[HSE06] orthorhombic W2Al3Ge (Amm2, no. 38): electronic density of states near the Fermi level (within about 0.4 eV) = 0.480 states/eV per atom
[r²SCAN] ErTiGe, (001) slab, approx. thickness 8 Å, Y instead of the outermost Er: work function φ = 2.67 eV